## Na₂HPO₄·H₂O (space group No. 2)
r²SCAN results
elastic constant (C45): -0.7 GPa
elastic constant (C46): 1.2 GPa
elastic constant (C56): 0.5 GPa

## Ba₂La₂Si₄O₁₃ (space group No. 2)
r²SCAN results
elastic constant (C44): 64.9 GPa
elastic constant (C55): 43.7 GPa
elastic constant (C66): 32.1 GPa
elastic constant (C14): 12.8 GPa
elastic constant (C15): 2.1 GPa
elastic constant (C16): 10.2 GPa

## ordered Ti₂CSe₀.₅S₀.₅ (space group No. 187)
r²SCAN results
elastic constant (C11): 337 GPa
elastic constant (C12): 95.9 GPa
elastic constant (C13): 99.2 GPa
elastic constant (C33): 357 GPa
elastic constant (C44): 152 GPa

## BaRuAsF (space group No. 129)
r²SCAN results
elastic constant (C11): 144 GPa
elastic constant (C12): 60.6 GPa
elastic constant (C13): 55.1 GPa
elastic constant (C33): 97.4 GPa
elastic constant (C44): 38.5 GPa
elastic constant (C66): 57.3 GPa

## Ba₂IrZnN (space group No. 123)
r2SCAN+rVV10 results
elastic constant (C11): 104 GPa
elastic constant (C12): 19.0 GPa
elastic constant (C13): 30.2 GPa
elastic constant (C33): 309 GPa
elastic constant (C44): 23.7 GPa
elastic constant (C66): 11.0 GPa

## Sr₂NiCu₃Ge₄ (space group No. 115)
r²SCAN results
elastic constant (C11): 143 GPa
elastic constant (C12): 39.6 GPa
elastic constant (C13): 61.8 GPa
elastic constant (C33): 130 GPa
elastic constant (C44): 41.7 GPa
elastic constant (C66): 34.3 GPa

## leonardsenite (MgAlF₅·2H₂O)
r²SCAN results
elastic constant (C11): 167 GPa
elastic constant (C12): 51.4 GPa
elastic constant (C13): 43.5 GPa
elastic constant (C22): 120 GPa
elastic constant (C23): 47.0 GPa
elastic constant (C33): 91.2 GPa

## KLiSe (space group No. 129)
r²SCAN results
elastic constant (C11): 53.4 GPa
elastic constant (C12): 10.6 GPa
elastic constant (C13): 17.4 GPa
elastic constant (C33): 40.8 GPa
elastic constant (C44): 13.5 GPa
elastic constant (C66): 24.1 GPa

## CsH₃P₂O₆ (space group No. 2)
r²SCAN results
elastic constant (C44): 5.3 GPa
elastic constant (C55): 10.0 GPa
elastic constant (C66): 13.3 GPa
elastic constant (C14): 1.7 GPa
elastic constant (C15): -6.0 GPa
elastic constant (C16): -1.0 GPa

## ScPd2In2 (space group P-3m1)
r²SCAN results
elastic constant (C11): 159 GPa
elastic constant (C12): 77.7 GPa
elastic constant (C13): 68.8 GPa
elastic constant (C33): 224 GPa
elastic constant (C44): 38.4 GPa
elastic constant (C14): 1.2 GPa

## Sr₂LaGa₄ (space group No. 71)
r²SCAN results
elastic constant (C44): 28.5 GPa
elastic constant (C55): 32.6 GPa
elastic constant (C66): 38.7 GPa

## LuCu2O4 (space group C2/c)
r²SCAN results
elastic constant (C46): -6.7 GPa

## Ba₂Mg₂B₂TeO₁₀ (space group No. 64)
r²SCAN results
elastic constant (C11): 159 GPa
elastic constant (C12): 50.8 GPa
elastic constant (C13): 60.7 GPa
elastic constant (C22): 231 GPa
elastic constant (C23): 95.5 GPa
elastic constant (C33): 228 GPa

## AgMnInTe3 (space group Cm)
r2SCAN+rVV10 results
elastic constant (C11): 65.5 GPa
elastic constant (C12): 29.9 GPa
elastic constant (C13): 33.4 GPa
elastic constant (C22): 62.8 GPa
elastic constant (C23): 36.5 GPa
elastic constant (C33): 61.1 GPa

## Ag6CrF12 (space group R-3)
r²SCAN results
elastic constant (C15): -1.3 GPa

## V6CrRh (space group Cmmm)
r²SCAN results
elastic constant (C11): 338 GPa
elastic constant (C12): 95.8 GPa
elastic constant (C13): 94.8 GPa
elastic constant (C22): 263 GPa
elastic constant (C23): 181 GPa
elastic constant (C33): 270 GPa

## Mg₇In (space group No. 139)
r²SCAN results
elastic constant (C11): 66.2 GPa
elastic constant (C12): 31.5 GPa
elastic constant (C13): 27.8 GPa
elastic constant (C33): 68.8 GPa
elastic constant (C44): 27.0 GPa
elastic constant (C66): 27.3 GPa

## ThCu₂Si₂ (space group No. 139)
r²SCAN results
elastic constant (C11): 244 GPa
elastic constant (C12): 71.1 GPa
elastic constant (C13): 99.1 GPa
elastic constant (C33): 211 GPa
elastic constant (C44): 91.4 GPa
elastic constant (C66): 76.1 GPa

## C₃₀H₂₂Cl₄CuN₈O₄ (space group No. 2)
r2SCAN+rVV10 results
elastic constant (C45): -4.8 GPa
elastic constant (C46): 1.5 GPa
elastic constant (C56): -2.5 GPa

## FeRu₃Ga₂ (space group No. 123)
r²SCAN results
elastic constant (C11): 331 GPa
elastic constant (C12): 174 GPa
elastic constant (C13): 180 GPa
elastic constant (C33): 339 GPa
elastic constant (C44): 138 GPa
elastic constant (C66): 140 GPa

## C₁₁H₁₀N₂O₅ (space group No. 2)
r2SCAN+rVV10 results
elastic constant (C24): -0.4 GPa
elastic constant (C25): 0.8 GPa
elastic constant (C26): -1.9 GPa
elastic constant (C34): 4.3 GPa
elastic constant (C35): 2.5 GPa
elastic constant (C36): 1.3 GPa

## C₈H₂₄Cl₂N₄ (space group No. 14)
r2SCAN+rVV10 results
elastic constant (C44): 6.6 GPa
elastic constant (C55): 9.8 GPa
elastic constant (C66): 5.8 GPa
elastic constant (C15): -2.0 GPa
elastic constant (C25): -3.4 GPa
elastic constant (C35): -1.4 GPa

## Fe2Mo3O12 (space group P-1)
r2SCAN+U results
elastic constant (C45): 1.3 GPa
elastic constant (C46): 2.7 GPa
elastic constant (C56): -2.6 GPa

## Fr₂KNbTe₄ (space group No. 121)
r2SCAN+rVV10 results
remark: elastically unstable
elastic constant (C11): 29.3 GPa
elastic constant (C12): 5.4 GPa
elastic constant (C13): 5.0 GPa
elastic constant (C33): 28.7 GPa
elastic constant (C44): -1.2 GPa
elastic constant (C66): -0.9 GPa

## Mg₂MnSc₃S₈ (space group No. 12)
r²SCAN results
elastic constant (C44): 23.6 GPa
elastic constant (C55): 26.2 GPa
elastic constant (C66): 27.5 GPa
elastic constant (C15): -11.0 GPa
elastic constant (C25): 9.6 GPa
elastic constant (C35): 0.6 GPa

## Ni₆In₂C (space group No. 225)
r²SCAN results
elastic constant (C11): 230 GPa
elastic constant (C12): 155 GPa
elastic constant (C44): 65.2 GPa

## Ta₅RhPt₄ (space group No. 123)
r²SCAN results
elastic constant (C11): 483 GPa
elastic constant (C12): 127 GPa
elastic constant (C13): 173 GPa
elastic constant (C33): 469 GPa
elastic constant (C44): 151 GPa
elastic constant (C66): 44.1 GPa

## NiCoTeO6 (space group P42nm)
r2SCAN+U results
elastic constant (C11): 254 GPa
elastic constant (C12): 160 GPa
elastic constant (C13): 137 GPa
elastic constant (C33): 407 GPa
elastic constant (C44): 105 GPa
elastic constant (C66): 181 GPa

## Cu₂CdSiSe₃S (space group No. 8)
r²SCAN results
elastic constant (C11): 115 GPa
elastic constant (C12): 40.3 GPa
elastic constant (C13): 58.8 GPa
elastic constant (C22): 120 GPa
elastic constant (C23): 57.5 GPa
elastic constant (C33): 86.8 GPa

## La3SeS2 (space group Immm)
r2SCAN+rVV10 results
elastic constant (C11): 134 GPa
elastic constant (C12): 23.7 GPa
elastic constant (C13): 91.5 GPa
elastic constant (C22): 203 GPa
elastic constant (C23): 23.3 GPa
elastic constant (C33): 135 GPa

## KAu(NO₃)₄ (space group No. 14)
r²SCAN results
elastic constant (C46): -2.3 GPa

## Ag2CdGeS4 (space group Pna21)
r²SCAN results
elastic constant (C44): 14.4 GPa
elastic constant (C55): 13.0 GPa
elastic constant (C66): 14.1 GPa